crystal	symmetry	case	method	remark	mean electron mass [m_e]	expt.
CuI	P3m1	-	r2SCAN+D3(BJ)	-	0.24	CuI (γ, zincblende, F-43m): electron mass = 0.3 m_e
ordered Ge0.75Si0.25O2	P2/m	-	rVV10	-	0.26	-
W2MoS3Se3	Cm	-	r2SCAN+D3(BJ)	doubtful	0.60	-
ordered In0.5Al0.5S0.5Se0.5	Pm	-	PBE+D3(BJ)	doubtful	0.19	-
WTeSe	C2/m	-	rev-vdW-DF2	doubtful	0.56	-
MoSeTe	P6_3mc	-	GLLB-SC	-	0.53	-
CdI2-type MgI2	P-3m1	2D sheet, 1-layer	PBE+D3(BJ)	-	0.40	-
LaScO3	R-3c	-	LAK	-	1.23	-
ordered PbSe0.5S0.5	-	2D sheet	optB88-vdW	-	0.16	-
Ge5S2Te3	Cm	-	DFT (PBE)	-	0.17	-
massicot (PbO)	-	-	r2SCAN+D3(BJ)	-	0.34	-
PbGeO4	Pmn2_1	-	DFT-LDA	doubtful: the gap is so narrow that the bands may be inverted	0.50	-